First-principles data

- (0001) face of beta-Si3N4 carrying 6.0 NH2 and 6.0 NH groups per square nanometer, etch step (*N)2(*NH)SiH + H2O(g) → (*N)2(*NH)Si(OH) + H2(g) (H2O replacing H), 1.50 nm² cell: r2SCAN+rVV10 (remark: charges from the smooth valence density) net atomic charge of the reacting Si in the TS from Bader analysis 3.07 e, net atomic charge of the reacting O in the TS from Bader analysis -1.35 e
- amorphous SiO2 film surface with an areal OH density of 4.1/nm², reaction O-[C6H15Si]* + MoO2Cl2 → O-MoOCl2(O[C6H15Si])* at a full inhibitor layer of butyl(dimethylamino)dimethylsilane (bound by SiMe2(nBu)(NMe2) + H* → SiC6H15* + C2H7N; 2.1 per nm²), 1.45 nm² cell: r2SCAN+rVV10 (remark: one patch of a glass that a learned potential made; the slab has a lower form) partial charge of the reacting Si atom at the transition state from Bader analysis 2.94 e, partial charge of the reacting Mo atom at the transition state from Bader analysis 2.59 e